First-principles data

| Crystal | Space group | Theory | Remark | ΔH_f [eV atom⁻¹] |
|---|---|---|---|---|
| orthorhombic Ni₂FeMn | No. 47 | DFT-PBEsol | not the ground state | 0.01 |
| BaLa2O2 | I4/mmm | WC | doubtful: it relaxed to a cell whose proportions differ from the given one's by over 8% | -2.25 |
| monoclinic BiSbSSe₂ | No. 6 | BEEF-vdW | - | -0.33 |
| tetragonal NiPd₂ | No. 139 | MACE-MPA-0 (machine-learned potential) | - | 0.00 |